First-principles data

compound & symmetry & case & functional & remark & result \\
\hline
α-AlF3(01-12) with one added AlF3 unit & - & ligand transfer F* + NbCl5 → Cl* + NbFCl4, which hands Cl to the added Al atom (originally bonded to 5 F), 1.92 nm² cell & RPBE//r2SCAN+rVV10 & not checked against measurements & energy of the most stable bound state found, relative to the separated reactants -0.24 eV; reaction energy from the strongest-bound state located to the separated products 0.29 eV \\
zinc-blende GaP & F-43m & W on Ga's site, charge +1, spin 1, about Td symmetry, nucleus: W with 4 P at 2.36 Å, part of the defect and with the most spin & r2SCAN on HSE06 geometries & transition-metal guests' couplings missed their lab check; the orbital term is left out, and may be large; the isotropic part lacks core polarization; in a test radical the isotropic part was over 25% off the all-electron value & dipolar hyperfine constant T(¹⁸³W) (A∥ = A_iso + 2T) 0.00 MHz \\
ordered Hf0.5Zr0.5O2 & Pc & fluorine incorporated on the oxygen sublattice neighboring lanthanum incorporated on the zirconium sublattice, polar orthorhombic phase, Hf and Zr in alternate (001) planes, charge -1, spin 1/2, on the O site with 1 Hf and 2 Zr at a mean 2.11 Å, about C1 symmetry, nucleus: Hf with 7 O at 2.06 to 2.23 Å, 3.38 Å from the atom with the most spin & PBEsol on HSE06 geometries & hardly checked against measurements for such a metal; this charge is never the stable one; the isotropic part lacks core polarization & isotropic hyperfine coupling constant of ¹⁷⁷Hf 24.4 MHz; dipolar ¹⁷⁷Hf hyperfine coupling constant T (A∥ = a_iso + 2T) -1.01 MHz \\
HI adsorbed on the Al-terminated Al3Ti(110) surface pre-covered by 6.4 I nm⁻² & - & supercell area of 1.4 nm² & rev-vdW-DF2 & this method missed its lab check on clean surfaces; the layer has a lower arrangement that the search missed & E_ads (negative if bound) -0.28 eV \\
amorphous Ga-Zn-O with Ga:Zn = 2:1 & - & Ga atom (bonded to 5 O; to 4 O without the defect; 2.98 Å from the defect) at interstitial H (charge -1; as a hydroxyl; nearest metals Ga at 2.4 Å, Ga at 2.4 Å, Ga at 2.6 Å, Ga at 2.9 Å and Ga at 3.0 Å) & LAK on r2SCAN geometries & such values missed their lab check; a learned potential made the glass; metals trap two of the electrons; includes a lasting rearrangement of the glass & ⁷¹Ga QCC (C_Q) -20.1 MHz \\
rutile-structured SnO2(110) after surface fluorination to 9.3 F/nm² & - & reaction Sn(C2H5)3* + F* → Sn vacancy + SnF(C2H5)3(g) at a top Sn atom (originally bonded to 5 O and 1 F), 1.29 nm² supercell & HSE06-D3(BJ)//r2SCAN+rVV10 & not checked against measurements; a state may be metastable; sensitive to the slab's thickness & desorption energy (E_des) of the etch product 2.53 eV \\
RhCl(CO)2 adsorbed on Si-terminated MnP-type RhSi(011) (axes b < a < c) precovered with 3.8 N(CH3)2 per nm² & - & supercell area of 1.58 nm² & RPBE//rev-vdW-DF2 & the same calculation in rev-vdW-DF2 missed its lab check on clean surfaces; it may split as it lands & shift in adsorption energy vs. the clean surface (positive if weaker) 1.14 eV \\
a 4-layer stack of GaSe in AbbA BccB CaaC BccB stacking & - & sites lettered from the bottom, anions in capitals & r2SCAN+rVV10 & not checked against measurements & theoretical band gap E_g 1.7 eV \\
elementary step SiH4* → SiH3* + H* on the Si-precovered (15.8 per nm²) Si-terminated PtSi(011) surface, axes b < a < c & - & supercell area of 1.58 nm² & harmonic transition-state theory on optB88-vdW//rev-vdW-DF2 & the same calculation in rev-vdW-DF2 missed its lab check on clean surfaces' barriers; the search may have missed a lower arrangement of the layer & log10(k_f/s⁻¹) at 200 °C 5.8; log10(k_f/s⁻¹) at 300 °C 6.8; log10(k_f/s⁻¹) at 400 °C 7.4; reactive sticking coefficient at 300 °C (log10) -4.5 \\
•As(Ga2As) dangling bond near the Al2O3/GaAs(001) interface with As termination & - & 1.2 Å into the GaAs from interface 1, the upper As-terminated (001) face of GaAs against Al2O3, total charge 0, reaction: As• + HF → As-F + H & RPBE & one path at one site in one model; the released atom ends up bonded, not free; an end point may not be fully relaxed; the path dips below its start; not checked against measurements & ΔE_rxn 1.16 eV \\
rearranged form of amorphous Al2O3 with F & - & one impact of a neutral 15 eV Ar atom, incident along the normal, on a line that passes 1.32 Å from F 0.7 Å above the top and 1.45 Å from Al 0.5 Å below the top, slab at 0 K, depths below the host's highest atom, negative above it & r2SCAN molecular dynamics & one trajectory, not a mean; a learned potential made the glass & potential energy change ΔV at 1.3 fs along the trajectory -0.02 eV; potential energy change ΔV at 8.9 fs along the trajectory 0.09 eV; potential energy change ΔV at 16.7 fs along the trajectory 1.00 eV; potential energy change ΔV at 24.9 fs along the trajectory 2.85 eV; potential energy change ΔV at 34.3 fs along the trajectory 1.91 eV; potential energy change ΔV at 44.7 fs along the trajectory 4.86 eV \\
SiH2I2 adsorbed on Si-terminated C54-TiSi2(111) precovered with 4.4 CH3CH(CH3)O per nm² & - & 1.36 nm² cell & rev-vdW-DF2 & the surface itself rearranges; the layer rearranges into a lower form than its reference; an adsorbed state may be short-lived; the search may have missed a lower arrangement of the layer & total net Bader charge summed over the adsorbate atoms 0.03 e; adsorbate-induced work function change 0.00 eV; maximum harmonic vibrational wavenumber of the adsorbate 2200 1/cm \\
cubic ordered ZnSe0.25S0.75 & P-43m & rhenium incorporated on the zinc sublattice, atomically ordered alloy & HSE06 & - & shortest Re–S bond length, q = +3 2.23 Å; off-center displacement of Re (charge state +3) 0.02 Å; shortest Re–S bond length, q = +2 2.25 Å; off-center displacement of Re (charge state +2) 0.04 Å; shortest Re–S bond length, q = +1 2.28 Å; off-center displacement of Re (charge state +1) 0.02 Å \\
Br-covered Al(100) at a coverage of 9.4 Br atoms/nm², starting from the clean surface & - & 1.27 nm² supercell & r2SCAN+rVV10 & a rebuilt layer, which a real surface needn't reach; this method missed its lab check on level shifts & Φ 5.43 eV; Δφ vs. the unmodified surface 1.01 eV \\
reaction ScCp2Cl* → Sc(cyclo[CCHCHCHCH])CpCl* + H* on Al/Sc-terminated Al3Sc(111) precovered with 3.4 CH3CH(CH2)CH3 per nm² & - & supercell area of 2.03 nm² & rev-vdW-DF2 & - & C–H distance in the transition state, breaking bond 1.47 Å; ν_imag of the transition state (magnitude, slab frozen) 1267 1/cm; transition-state net Bader charge of the adsorbate -0.95 e; E_ZPE(TS) − E_ZPE(IS) -0.19 eV \\
bilayer of HfSSe (Se-Hf-S from the bottom) on HfSSe (S-Hf-Se from the bottom) in AbC AbC stacking & - & stacking order: bottom → top, anions: uppercase & optB86b-vdW & not checked against measurements & interlayer shear phonon frequency with the layers treated as rigid 16.7 1/cm; interlayer breathing mode frequency in the rigid-layer approximation 29.7 1/cm \\